DFT results

Ga2 S1 Sn1 (I-42d) by LDA -> bulk modulus 57 GPa
Sn3S2Se4 (P3m1) by rVV10 -> bulk modulus 35 GPa
Cs3RbCu2As2 (Pm) by PBEsol -> bulk modulus 19 GPa
Ag2 Br1 H6 I1 N2 (Pm) by PET-MAD-S 1.6 (machine-learned potential) -> bulk modulus 10 GPa
C1 N2 Nb1 Ta2 (Imm2) by PBEsol -> bulk modulus 304 GPa
A15 Nb3Bi by r2SCAN -> bulk modulus 169 GPa
Ag3 Mo1 (Pmmm) by PBEsol -> bulk modulus 154 GPa
β-PdCu by PBEsol -> bulk modulus 187 GPa
La2Rh3Au (R-3m) by MACE-MPA-0 (machine-learned potential) -> bulk modulus 116 GPa
Ag1 Co4 Zn1 Zr4 (C2/m) by PET-OMat-S (machine-learned potential) -> bulk modulus 135 GPa
CdPb4Te5 (I4/mmm) by PET-OMat-S (machine-learned potential) -> bulk modulus 39 GPa
As4 Cu2 Mg2 Sr3 (P-3m1) by PET-OMat-S+D3(BJ) (machine-learned potential) -> bulk modulus 57 GPa